First-principles data

crystal, space group, functional, result
trigonal Br₆CdPb₂, P-31m, hybrid DFT (HSE06), calculated smallest valence-to-conduction band separation at the same k-point 3.65 eV
triclinic AlFe₇O₃₂P₈, P1, r2SCAN+U, volume 15.9 Å³ per atom
triclinic Br₂CuSe₆, P-1, DFT (r2SCAN), K0 14 GPa
tetragonal B₂CaCo₂, I4/mmm, DFT (r2SCAN), K0 112 GPa